When gaseous Hf(OSiH2OSiH2OH)CpCl2 is calculated with ωB97X-D3(BJ), the dipole moment is 2.69 D.
We ran PBE0-D3(BJ) on gaseous YCp2Cl and found that its dipole moment is 3.42 D, its HOMO energy is -6.71 eV, its theoretical HOMO-LUMO gap is 5.08 eV, its zero-point energy is 443.0 kJ/mol, its standard entropy at 298 K is 465 J/(mol K) and its harmonic wavenumber of the strongest infrared band is 801 cm-1.